Calculated properties

BaNiPtAl5 (space group Imm2, #44) by DFT-r2SCAN -> K0 75 GPa
NbPd6Sn (space group P4/mmm) by DFT-r2SCAN (remark: metallic, and in good metals electrons carry most of the heat) -> Wiedemann–Franz electronic thermal conductivity at 300 K 20 W/m·K, bulk-to-shear modulus ratio 2.55, vl 4.99 km s⁻¹, vt 2.53 km s⁻¹, Debye sound velocity vD 2.84 km s⁻¹, Debye temperature θD 338 K, minimum lattice thermal conductivity 0.89 W/m·K
RhPd3Pt4 (space group I4/mmm) by DFT-r2SCAN -> magnetic moment 0.4 μB/atom
CsRb3Au4 (space group R-3m) by DFT-r2SCAN -> electron DOS mass mde 0.67 m₀, 300 K effective density of conduction-band states NC 1.4e+19 per cm³, energy separation to the next conduction band 2.01 eV, effective mass of holes 0.21 m₀, valence band DOS mass 0.20 m₀, effective valence band density of states (300 K) 2.3e+18 per cm³